Simulation summary

Q: What does r2SCAN give for GdYAl (Pnma)?
A: The E_f is -0.3 eV atom⁻¹.

Task: estimate the r2SCAN result for Sc2RuHg (Fm-3m).
Answer: E_f -0.5 eV atom⁻¹

Task: estimate the r2SCAN result for BaSm2Mo4O16 (C2/c).
Answer: E_f -2.7 eV atom⁻¹

Task: estimate the r²SCAN+rVV10 result for Cu8Ge (Cmcm).
Answer: E_f 0.0 eV atom⁻¹